Computed values

We ran r2SCAN on carbon (C) (Fd-3m) (under uniaxial compression along [111], all other stress components relaxed) and found that its volume change (at 0.8% compressive strain) is -0.7 %, its volume change (at 2% compressive strain) is -1.8 %, its volume change (at 4% compressive strain) is -3.6 %, its volume change (at 6% compressive strain) is -5.3 %, its volume change (at 8% compressive strain) is -7.0 % and its volume change (at 10% compressive strain) is -8.7 %.
We ran HISS on a stack of SiO2 on relaxed Si0.75Ge0.25(001) (interface-1) (remark: one small model of the interface; the alloy is an ordered stand-in; the same calculation in HSE06 missed its lab check) and found that its valence band offset (VBM of Si0.75Ge0.25 less that of amorphous SiO2) is 4.70 eV and its conduction band offset (CBM of amorphous SiO2 less that of Si0.75Ge0.25) is 2.57 eV.
When a single Cu adatom at a close-packed step of fcc Co(100) is calculated with RPBE, the energy at the step's foot relative to the terrace is -0.359 eV.
We ran r2SCAN+rVV10 on an m-Hf0.5Zr0.5O2 (011) slab in vacuum (P21/c, 16 cation layers) (bare, with alternating planes of hafnium and zirconium) (remark: not checked against measurements) and found that its spacing between cation layers 7 and 8 (counted from the face with the higher vacuum level) is 1.536 Å, its spacing between cation layers 8 and 9 (counted from the face with the higher vacuum level) is 2.145 Å, its spacing between cation layers 9 and 10 (counted from the face with the higher vacuum level) is 1.537 Å, its spacing between cation layers 10 and 11 (counted from the face with the higher vacuum level) is 2.146 Å, its spacing between cation layers 11 and 12 (counted from the face with the higher vacuum level) is 1.528 Å and its spacing between cation layers 12 and 13 (counted from the face with the higher vacuum level) is 2.162 Å.
We ran r2SCAN-D4/SMD//B3LYP-D4 on the aqueous cleavage of the Si-H bond of SiH-H on an edge of a ten-atom cage cut from silicon and capped with H, as on a (100) face (a cluster model of silicon) by water (neat H₂O, direct path not via an adduct, 3 added explicit H₂O) (remark: this method missed its lab check) and found that its Gibbs energy barrier at 25 °C (largest rise from the reactants or any minimum reached first) is 110.3 kJ/mol and its log10 of the Eyring rate per bond in s⁻¹ (25 °C, in pure water) is -6.5.
When the reaction WCl5 → WCl5* (in which the surface's Si-N bond parts) on amorphous Si3N4 with 4.3×10¹⁴ cm⁻² NH2 and 4.3×10¹⁴ cm⁻² NH (lateral cell area: 1.16 nm²) is calculated with optB88-vdW//r2SCAN+rVV10 (remark: not checked against measurements; its edge-sharing tetrahedra may be unusually reactive; one patch of a glass that a learned potential made; the slab has a lower form), the reaction energy (from the separated reactants to the adsorbed products) is -1.67 eV.
We ran binary-encounter-Bethe (BEB) theory on Hartree-Fock orbitals with an ωB97M-V threshold on gaseous InHMeCl (name: chlorohydrido(methyl)indium) (remark: not checked against measurements) and found that its peak total electron-impact ionization cross section is 10.5 Å² and its electron energy at the peak of the ionization cross section is 72 eV.
We ran RPBE on LiRuIn2 (Fm-3m) (remark: not checked against measurements) and found that its Fermi surface area summed over both spins is 29.5 Å⁻², its mean Fermi velocity is 6.85 ×10⁵ m/s and its density of states at the Fermi level is 0.527 states/(eV atom).
When the reaction Al(acac)I2* → AlI2* + acac* on Al/Co-terminated CoAl(110) (acac: acetylacetonate) is calculated with rev-vdW-DF2 (remark: this method missed its lab check; the program warned about an electronic state; the barrier may be far too high, as the path may not begin at the reactant's lowest pose), the energy of the transition state relative to the gas-phase reactant is -1.81 eV.
When wurtzite AlN doped with 8.33% Lu on the cation sites ((0001) thin film, 0% epitaxial strain, one Al44Lu4N48 SQS supercell, lowest unconstrained path found for ferroelectric switching of 48 f.u.) is calculated with PBEsol (remark: not checked against measurements), the switching barrier is 76.6 meV per formula unit.
When the surface reaction C6H6(ads) → cyclo[CCHCHCHCHCH](ads) + H(ads) on Ru(0001) is calculated with rev-vdW-DF2 (remark: this method missed its lab check), the activation barrier from the adsorbed reactant is 0.84 eV and the energy of the transition state relative to the gas-phase reactant is -1.61 eV.
When gaseous Hf(SMe)4 (name: tetrakis(methanethiolato)hafnium) is calculated with binary-encounter-Bethe (BEB) theory on Hartree-Fock orbitals with an ωB97M-V threshold (remark: not checked against measurements; Hartree-Fock's electronic state may differ from DFT's), the electron-impact ionization rate coefficient (Maxwellian electrons, kT = 2 eV) is 1.2e-15 m³/s, the electron-impact ionization rate coefficient (Maxwellian electrons, kT = 3 eV) is 8.7e-15 m³/s, the electron-impact ionization rate coefficient (Maxwellian electrons, kT = 5 eV) is 5e-14 m³/s and the electron-impact ionization rate coefficient (Maxwellian electrons, kT = 10 eV) is 2.3e-13 m³/s.
When gaseous GeMe2Br (name: bromodimethylgermanium) is calculated with ωB97M-V//ωB97X-D3(BJ), the Ge 4p share of the orbital emptied by vertical ionization is 50 %, the Br 4p share of the orbital emptied by vertical ionization is 14 %, the Ge 4s share of the orbital emptied by vertical ionization is 14 %, the C 2p share of the orbital emptied by vertical ionization is 12 %, the H 1s share of the orbital emptied by vertical ionization is 6 % and the root-mean-square radius of the orbital emptied by vertical ionization is 1.9 Å.
We ran HSE06 on an O substitutional on Se in monoclinic arsenic triselenide (occupying the 4e lattice site, which has 2 arsenic nearest neighbours at 2.41 Å on average, with atoms exchanged with the pure elemental phases) (remark: a lower state may be missing; not checked against measurements) and found that its formation energy with Fermi level in mid gap is -1.42 eV, its most stable charge with Fermi level in mid gap is 0.00 e and its formation energy with Fermi level at valence band top (charge 0) is -1.42 eV.
When m-ZrO2(-111), initially bare, θ(HF) = 5.3 nm⁻² (lateral cell area of 1.33 nm²) is calculated with r2SCAN+rVV10 (remark: a rebuilt layer, which a real surface needn't reach), the mean Bader charge (added H bonded to 1 O) is 0.64 e and the mean H-O bond length (added H bonded to 1 O) is 0.977 Å.
When gaseous SiCl2(PH3) (name: dichloro(phosphine)silicon) is calculated with binary-encounter-Bethe (BEB) theory on Hartree-Fock orbitals with an ωB97M-V threshold (remark: not checked against measurements), the total electron-impact ionization cross section at 70 eV is 14.3 Å², the total electron-impact ionization cross section at 100 eV is 13.4 Å², the total electron-impact ionization cross section at 200 eV is 10.1 Å², the total electron-impact ionization cross section at 500 eV is 5.66 Å² and the total electron-impact ionization cross section at 1000 eV is 3.36 Å².
When the reaction Si-O + H2O → Si-OH + H-O of one molecule with one Si-O bond in a-Si2N2O (mean of representative bonds, n = 3) is calculated with PBE0-D3(BJ) on r2SCAN+rVV10 geometries (remark: barely checked against measurements; a learned potential made the glass; probably about 0.2 eV too low, to judge by coupled cluster on molecules; at some sites the attacked bond doesn't fully break), the transition-state energy (relative to the free gas and the empty glass) is 2.29 eV.
We ran r2SCAN on Zn replacing Hf near the interface of an amorphous HfO2 layer on amorphous InGaZn4O7 (at a depth of 4.7 Å in amorphous HfO2 from interface 1, 7-fold coordinated by O) (remark: one site in one model; its depth differs with its charge; the same calculation in HSE06 missed its lab check) and found that its transition level above valence band of amorphous InGaZn4O7 (0/-2) is 0.72 eV.
We ran r2SCAN-D4//ωB97X-D3(BJ) on the gas-phase dissociative ionization e⁻ + Zr(OiPr)4 → Zr(OiPr)3 + OiPr⁺ (rearranged) + 2 e⁻ (remark: not checked against measurements) and found that its thermochemical threshold energy at 0 K is 10.40 eV.
We ran HSE06-D3//r2SCAN+rVV10 on Ti(OiPr)4 adsorbed on bare β-Ga2O3(010) (associative (non-dissociative) adsorption at 0.49 nm⁻²) (remark: not checked against measurements; the surface is metastable, as it has a lower form) and found that its adsorption energy (negative if bound) is -4.84 eV.
When an O atom (bonded to 1 In and 2 Ga at 1.82 to 2.22 Å) in amorphous In-Ga oxide (In:Ga = 1:5) (defect-free, quenched sample 2) is calculated with HSE06 on r2SCAN geometries (remark: such values missed their lab check; a learned potential made the glass), the quadrupole coupling C_Q of ¹⁷O is 5.37 MHz.
We ran PBEsol + Boltzmann transport with a constant relaxation time on AlB2-type scandium diboride (P6/mmm) (r2SCAN lattice parameters and atomic positions) (remark: the same calculation in r2SCAN missed its lab check on Hall coefficients for a constant mean free path; a component's sign depends on the scattering that is assumed) and found that its ordinary weak-field Hall coefficient at 295 K (negative if electron-like) (field along a) is 0.859 ×10⁻¹⁰ m³/C, its ordinary weak-field Hall coefficient at 295 K (negative if electron-like) (field along c) is 0.728 ×10⁻¹⁰ m³/C and its ordinary weak-field Hall coefficient at 295 K (negative if electron-like) (averaged over directions) is 0.815 ×10⁻¹⁰ m³/C.
When gaseous AlH2Br (name: bromodihydridoaluminium) is calculated with ωB97M-V//ωB97X-D3(BJ), the Br 4p share of the orbital emptied by vertical ionization is 71 %, the H 1s share of the orbital emptied by vertical ionization is 26 % and the root-mean-square radius of the orbital emptied by vertical ionization is 1.9 Å.
We ran HSE06 ΔSCF on r2SCAN geometries on a Ga atom (with a share of the trapped electrons; neighbours O at 1.86, 1.86 and 1.92 Å; nearest metal In at 2.61 Å; 2.62 Å from the defect) at an O vacancy holding one H (charge -1; as H on metal; the missing O was bonded to 3 In and 1 Ga; nearest metals In at 2.2 Å, In at 2.2 Å, Ga at 2.6 Å, In at 2.9 Å and In at 3.0 Å) in amorphous In-Ga-Zn-O (In:Ga:Zn = 4:1:1) (remark: not checked against measurements; a learned potential made the glass; metals trap two of the electrons, and in HSE06 such forms are almost never as stable as charge +1; includes a lasting rearrangement of the glass; without the cell's charged background, about 0.2 eV higher per unit of positive charge) and found that its core-level Ga 2p binding-energy shift (relative to its element's mean in the defect-free film) is -0.24 eV.
We ran r2SCAN+rVV10 on h-BN-like Al0.75Sc0.25N with 6.25% Hf and 2.08% compensating vacancies on the cation sublattice, constrained to be planar (no applied stress, one SQS realization with cell contents Al32Sc12Hf3N48) and found that its effective coordination number of Al is 4.5, its mean bond length of Al is 1.965 Å, its effective coordination number of Sc is 4.8, its mean bond length of Sc is 2.108 Å, its effective coordination number of Hf is 4.8 and its mean bond length of Hf is 2.084 Å.
We ran harmonic transition-state theory on r2SCAN+rVV10//rev-vdW-DF2 on the reaction Rh(CH2CHCH2)2* + H* → Rh(CH2CHCH2)* + CH3CHCH2* on Si-terminated MnP-type RhSi(011) (axes b < a < c) (remark: the same calculation in rev-vdW-DF2 missed its lab check on barriers; the saddle is only one stage's, and another may be higher; DFT didn't follow the whole path) and found that its log10 of the forward rate constant in s⁻¹ (200 °C, per site at unit coverages) is 2.6, its log10 of the forward rate constant in s⁻¹ (300 °C, per site at unit coverages) is 4.7, its log10 of the forward rate constant in s⁻¹ (400 °C, per site at unit coverages) is 6.2 and its log10 of the backward rate constant in s⁻¹ (300 °C, per site at unit coverages) is 0.7.
We ran HSE06 on V on Se (substitutional) in a freestanding 2H-WSe2 monolayer (remark: a hybrid suits the metal reservoir poorly; a lower bound, as the guest's own compounds aren't counted; not checked against measurements) and found that its formation energy when neutral (W-rich, with V from bcc V) is 2.31 eV and its formation energy when neutral (Se-rich, with V from bcc V) is 3.28 eV.
We ran r2SCAN+rVV10 on Pca2₁ Hf0.5Zr0.5O2 with 3.12% Ca on cation sites, compensated by vacancies on 1.56% of O sites ((001) film, -3% epitaxial strain, one Zr16Hf15CaO63 SQS supercell) and found that its density is 8.315 g/cm³ and its effective polar phonon frequency is 326 cm-1.
When the aqueous conversion of [Zn(CH4N2S)(H2O)5]²⁺ (octahedral, singlet, ligand bound by 1 S) to [Zn(CH4N2S)(H2O)3]²⁺ (tetrahedral, singlet, ligand bound by 1 S) (balanced by liquid water; ligand, in any protonation state: thiourea) is calculated with PBE0-D3(BJ)/SMD//B3LYP-D4 with no outer waters (remark: not checked against measurements), the standard Gibbs energy change at 25 °C is 4.7 kJ/mol.
When gaseous TiF2(NH2)⁺ (cation of: amidodifluorotitanium) is calculated with ωB97M-V//ωB97X-D3(BJ), the ground-state spin multiplicity is 1.
When Ru(C2H4)(CO)4 → Ru(C2H4)(CO)3 + CO (gas phase) is calculated with B2GP-PLYP-D3(BJ)//ωB97X-D3(BJ) (remark: not checked against measurements), the bond dissociation energy at 0 K is 1.47 eV.
When a surface Al atom (bonded to 4 O and F, and to F of the adsorbate; 1.8 Å below the adsorbate-free surface's top heavy atom) beside intact adsorbed NF3 on a-Al2O3 (7.2 F/nm²) (θ = 0.90 nm⁻²) is calculated with r2SCAN on r2SCAN+rVV10 geometries (remark: one small patch, and a learned potential made the glass; the surface is metastable, as it has a lower form; partly dissociated, with a bond stretched by over 18%; at best metastable, as a reacted form is lower), the Bader charge of Al (ground state) is 2.53 e and the Bader charge of Al (with the core hole, counting its charge) is 3.00 e.